Computed values

When RbZn4P3 (R-3m) (donors: 5, acceptors: 5, bias: 0.3) is calculated with HSE06 with spin-orbit coupling, on the junction's k-mesh, the calculated bandgap of the junction crystal including SOC is 1.16 eV.